First-principles data

r2SCAN gives Ni substituting for Ir in hcp Ir (P63/mmc) (1 in 36) a mean density of states in a window of roughly ±0.4 eV centred on EF of 1.141 states/eV per atom.
PBE gives neutral antisite Ti on the Zr sublattice in ordered Zr0.25Ti0.75Si0.75Ge0.25 (Pm) (supercell of 32 atoms) a mean density of states in a window of roughly ±0.4 eV centred on EF of 0.428 states/eV per atom.
PBEsol predicts that an In-for-Bi substitution in Ni2AsBi (P-6m2) (on 1 of 8 sublattice sites) has a mean density of states in a window of roughly ±0.4 eV centred on EF of 0.587 states/eV per atom.
AM05 gives the neutral As vacancy (8-fold site) in WAs2 (C2/m) (supercell of 36 atoms) a mean density of states in a window of roughly ±0.4 eV centred on EF of 0.463 states/eV per atom.
PBEsol gives the neutral Nb vacancy in Nb2CN (R-3m) (supercell of 28 atoms) a mean density of states in a window of roughly ±0.4 eV centred on EF of 0.332 states/eV per atom.
GFN1-xTB (tight binding) gives WNbS3Se (P3m1) a mean density of states in a window of roughly ±0.4 eV centred on EF of 0.527 states/eV per atom.
PBE gives an Al-for-Si substitution (next to 4 Pd and 2 Pt) in PdPtSi2 (P4mm) (on 1 of 16 sublattice sites) a mean density of states in a window of roughly ±0.4 eV centred on EF of 0.189 states/eV per atom.
r2SCAN gives Pb2SnLa (P4/mmm) a mean density of states in a window of roughly ±0.4 eV centred on EF of 0.571 states/eV per atom.
SCAN gives Ag (R-3m) a mean density of states in a window of roughly ±0.4 eV centred on EF of 0.261 states/eV per atom.
PBEsol predicts that a Co-for-Os substitution in Os2ThSi2 (I4/mmm) (on 1 of 10 sublattice sites) has a mean density of states in a window of roughly ±0.4 eV centred on EF of 0.488 states/eV per atom.
r2SCAN predicts that an Al-for-Si substitution in α-Ti3C2Si (on 1 of 8 sublattice sites) has a mean density of states in a window of roughly ±0.4 eV centred on EF of 0.293 states/eV per atom.
PBE gives theta-TaN (P-6m2) a mean density of states in a window of roughly ±0.4 eV centred on EF of 0.054 states/eV per atom.